Computed values

When Ti3TaPd [C2/m, No. 12] is calculated with r²SCAN, the largest spin moment within a sphere is 0.47 μB.
When Ca2AgSn8 [P4/mmm, No. 123] is calculated with r²SCAN, the bulk modulus is 50 GPa.
We ran r²SCAN on Lu3Mg2CrS8 [R-3m, No. 166] and found that its hole mass (in the ab plane) is 1.2 m_e and its hole mass (along c) is 2.8 m_e.
We ran r²SCAN on fcc Fe [Fm-3m, No. 225] and found that its mean Bader charge (Fe) is 0.00 e.